Computed values

When CuCrO4 [Cmcm] is calculated with r2SCAN+U+rVV10, the shear modulus is 42 GPa and the Young's modulus is 108 GPa.

We ran r2SCAN on the Li6AgCd2 (13-41) surface [R-3m] and found that its surface energy is 0.66 J/m².

We ran r2SCAN on the (001) surface of Cu2CdSiSeS3 [Cm] (remark: may be polar) and found that its surface energy is 0.99 J/m².

When Hf2O [Pnnm] is calculated with r2SCAN, the bulk modulus is 183 GPa.